SbB3O6 [C2], ion: Ag, by: interstitial, directions: 1 by a search for hops corrected in HSE06 (with a learned potential, which alone relaxed some or all structures) => HSE06 migration barrier of interstitial Ag along the lowest-energy path 0.584 eV